{"formula": "Al2 Pt1", "sg": "Fm-3m, no. 225", "case": "Sc solute, chemical potentials bounded by the elemental phases or spontaneous vacancy formation, competing compounds not considered", "xc": "PBEsol on r2SCAN geometries", "remark": "the same calculation in r2SCAN missed its lab check", "equilibrium activation energy Q for diffusion via Al vacancies in the Pt-rich limit, measured from its lowest-energy site [eV]": 1.96, "equilibrium Ea for Al-vacancy-assisted diffusion from the ground-state site, Al-rich [eV]": 3.26}